Computed values

With r²SCAN, we obtain for Fe3MnZr2 (P6_3/mmc) a volumetric mass density of 7.34 g/cm3, an energy above the lowest-energy combination of other phases of 23 meV/atom, an E_coh per atom of 4.94 eV atom⁻¹ and a D(EF) of 0.38 per eV per atom.